At the r2SCAN level, NbTa3Co7Cu (P3m1) (+3% shear strain between [1-100] and [0001]) shows a N(E) within ~0.4 eV of EF of 1.073 states/eV per atom, a spin polarization around the Fermi energy of -1.99 % and a largest atomic spin magnetic moment of 1.474 Bohr magnetons.
According to PBEsol, YNiLi (Pmma) has a N(E) within ~0.2 eV of EF of 0.764 states/eV per atom.
At the HISS level, Ga5Sb2AsTe3 (Pmm2) (on the lattice of Ga5Sb2AsSe3) shows a computed Eg (direct) of 1.071 eV.
According to r2SCAN, Cu5WSi4 (P4/mmm) (remark: doubtful) has a N(E) within ~0.2 eV of EF of 0.436 states/eV per atom.